Ga vacancy with added 2 H near the interface of amorphous SiO2 on amorphous InGaZnO4 (model 2), 2.4 angstroms inside the InGaZnO4 (amorphous) from interface 1; HSE06 (remark: one site in one model; shallow levels aren't counted; the defect moves or rebonds away from this site; includes a wider rearrangement of the stack); stable charge with the Fermi level at the VBM of amorphous InGaZnO4: 3 e; stable charge with the Fermi level at the CBM of amorphous InGaZnO4: -1 e